[ωB97M-V//ωB97X-D3(BJ)] gas-phase dissociative electron attachment e⁻ + Ru(CO)2(PMe3) → Ru(CO)(PMe3)⁻ + CO (remark: not checked against measurements): 0 K thermochemical limit for the reaction = 1.35 eV
[CCSD(T)//ωB97X-D3(BJ)] gas-phase ion-pair formation e⁻ + TeMe(vinyl) → TeMe⁻ + C2H3⁺ + e⁻ (remark: not checked against measurements): 0 K thermochemical limit for the reaction = 9.58 eV
[ωB97M-V//ωB97X-D3(BJ)] gas-phase dissociative electron attachment e⁻ + ReMe4 → ReMe3 + CH3⁻ (remark: not checked against measurements): 0 K thermochemical limit for the reaction = 2.66 eV
[PBE0-D3(BJ)//ωB97X-D3(BJ)] gas-phase electron-impact dissociative ionization ZnF(OH) + e⁻ → OH⁺ + ZnF + 2e⁻ (remark: not checked against measurements): 0 K thermochemical limit for the reaction = 16.92 eV
[ωB97M-V//ωB97X-D3(BJ)] the gas-phase dissociative ionization e⁻ + SnI → Sn⁺ + I + 2 e⁻ (remark: not checked against measurements): 0 K thermochemical limit for the reaction = 9.70 eV
[B2GP-PLYP-D3(BJ)//ωB97X-D3(BJ)] gas-phase dissociative ionization e⁻ + GeCl(NMe2) → GeCl⁺ + NMe2 + 2 e⁻ (remark: not checked against measurements): 0 K thermochemical limit for the reaction = 10.75 eV
[B2GP-PLYP-D3(BJ)//ωB97X-D3(BJ)] electron-impact dissociative attachment of AsS₂ gas forming AsS and S⁻ (remark: not checked against measurements): 0 K thermochemical limit for the reaction = 0.59 eV
[CCSD(T)//ωB97X-D3(BJ)] ion-pair production in the gas phase (e + PH₂(OH) → PH(OH)⁺ + H⁻ + e) (remark: not checked against measurements): 0 K thermochemical limit for the reaction = 10.82 eV
[r2SCAN-D4//ωB97X-D3(BJ)] appearance of Cl⁺ from gaseous HfCl₄(AsH₃) under electron impact (co-products: HfCl₃(AsH₃) + 2 e⁻) (remark: not checked against measurements): 0 K thermochemical limit for the reaction = 18.13 eV
[r2SCAN-D4//ωB97X-D3(BJ)] appearance of F⁺ from gaseous MoSF₃ under electron impact (co-products: MoSF₂ + 2 e⁻) (remark: not checked against measurements): 0 K thermochemical limit for the reaction = 22.36 eV
[PBE0-D3(BJ)//ωB97X-D3(BJ)] the gas-phase dissociative ionization e⁻ + SnH3F → SnH2F⁺ + H + 2 e⁻ (remark: not checked against measurements): 0 K thermochemical limit for the reaction = 11.14 eV
[ωB97M-V//ωB97X-D3(BJ)] gas-phase dissociative ionization e⁻ + SnCl3(OMe) → SnCl2(OMe)⁺ + Cl + 2 e⁻ (remark: not checked against measurements): 0 K thermochemical limit for the reaction = 11.92 eV
[CCSD(T)//ωB97X-D3(BJ)] dissociative electron capture by gaseous Ga(SiH₃)₂ to form the Ga(SiH₃)⁻ anion and neutral SiH₃ (remark: not checked against measurements): 0 K thermochemical limit for the reaction = 0.79 eV
[ωB97M-V//ωB97X-D3(BJ)] dissociative electron ionisation of isolated B(SH) (products: B, SH⁺, 2 e⁻) (remark: not checked against measurements): 0 K thermochemical limit for the reaction = 14.56 eV
[PBE0-D3(BJ)//ωB97X-D3(BJ)] gas-phase dissociative ionization e⁻ + BCl3(NHMe2) → BCl3 + HNMe2⁺ + 2 e⁻ (remark: not checked against measurements): 0 K thermochemical limit for the reaction = 9.40 eV
[CCSD(T)//ωB97X-D3(BJ)] gas-phase dissociative ionization e⁻ + PHMe → PH + CH3⁺ + 2 e⁻ (remark: not checked against measurements): 0 K thermochemical limit for the reaction = 12.60 eV
[ωB97M-V//ωB97X-D3(BJ)] gas-phase ion-pair formation e⁻ + ZrCp(NMe2)2 → ZrCp(NMe2)⁺ (rearranged) + NMe2⁻ + e⁻ (remark: not checked against measurements): 0 K thermochemical limit for the reaction = 8.58 eV
[B2GP-PLYP-D3(BJ)//ωB97X-D3(BJ)] the gas-phase dissociative ionization e⁻ + FeCpH → FeCp + H⁺ + 2 e⁻ (remark: not checked against measurements; a ground state's spin is unsure): 0 K thermochemical limit for the reaction = 16.62 eV
[B2GP-PLYP-D3(BJ)//ωB97X-D3(BJ)] the gas-phase dissociative ionization e⁻ + HfCp2(NH2)2 → HfCp2(NH2) + NH2⁺ + 2 e⁻ (remark: not checked against measurements): 0 K thermochemical limit for the reaction = 14.84 eV
[CCSD(T)//ωB97X-D3(BJ)] electron-impact dissociative attachment of CHFClBr gas forming CHClBr and F⁻ (remark: not checked against measurements): 0 K thermochemical limit for the reaction = 1.25 eV
[PBE0-D3(BJ)//ωB97X-D3(BJ)] gas-phase electron-impact dissociative ionization e + OsOF → OsO⁺ + F + 2e (remark: not checked against measurements; a ground state's spin is unsure): 0 K thermochemical limit for the reaction = 14.00 eV
[CCSD(T)//ωB97X-D3(BJ)] reaction MoF₄Cl₂(g) + e⁻ → MoF₃Cl₂⁻(g) + F(g) (remark: not checked against measurements; some of this molecule's thresholds have a large triples correction): 0 K thermochemical limit for the reaction = -0.50 eV
[B2GP-PLYP-D3(BJ)//ωB97X-D3(BJ)] gas-phase ion-pair formation e⁻ + Mo(iPrCp)H → Mo(iPrCp)⁺ (rearranged) + H⁻ + e⁻ (remark: not checked against measurements; a ground state's spin is unsure): 0 K thermochemical limit for the reaction = 8.05 eV
[PBE0-D3(BJ)//ωB97X-D3(BJ)] gas-phase dissociative electron attachment e⁻ + AsH2Me → AsHMe⁻ + H (remark: not checked against measurements): 0 K thermochemical limit for the reaction = 2.16 eV
[B2GP-PLYP-D3(BJ)//ωB97X-D3(BJ)] ion-pair production in the gas phase (e + SnBr₂ → SnBr⁺ + Br⁻ + e) (remark: not checked against measurements): 0 K thermochemical limit for the reaction = 7.17 eV
[PBE0-D3(BJ)//ωB97X-D3(BJ)] gas-phase ion-pair formation e⁻ + AuMe3(PMe3) → AuMe2(PMe3)⁺ + CH3⁻ + e⁻ (remark: not checked against measurements): 0 K thermochemical limit for the reaction = 8.25 eV
[B2GP-PLYP-D3(BJ)//ωB97X-D3(BJ)] the gas-phase dissociative electron attachment e⁻ + BH(OH2) → B(OH2)⁻ (as loosely held pieces) + H (remark: not checked against measurements; a structure keeps a stray imaginary mode; the neutral has a lower form): 0 K thermochemical limit for the reaction = -2.23 eV
[r2SCAN-D4//ωB97X-D3(BJ)] the gas-phase dissociative electron attachment e⁻ + SiH3(nPr) → SiH3⁻ + nPr (remark: not checked against measurements): 0 K thermochemical limit for the reaction = 1.99 eV
[r2SCAN-D4//ωB97X-D3(BJ)] gas-phase dissociative electron attachment e⁻ + Ru(NMe2)3 → Ru(NMe2)2 + NMe2⁻ (remark: not checked against measurements): 0 K thermochemical limit for the reaction = 2.56 eV
[B2GP-PLYP-D3(BJ)//ωB97X-D3(BJ)] gas-phase dissociative ionization e⁻ + Ta(NtBu)(OH) → Ta(OH)⁺ + NtBu + 2 e⁻ (remark: not checked against measurements; a ground state's spin is unsure): 0 K thermochemical limit for the reaction = 13.20 eV
[ωB97M-V//ωB97X-D3(BJ)] appearance of Br⁺ from gaseous VBr₄ under electron impact (co-products: VBr₃ + 2 e⁻) (remark: not checked against measurements; unsure, as CCSD(T) disagrees): 0 K thermochemical limit for the reaction = 13.82 eV
[ωB97M-V//ωB97X-D3(BJ)] ion-pair production in the gas phase (e + FSO₃H → SO₂(OH)⁺ + F⁻ + e), parent molecule: fluorosulfonic acid (remark: not checked against measurements): 0 K thermochemical limit for the reaction = 10.77 eV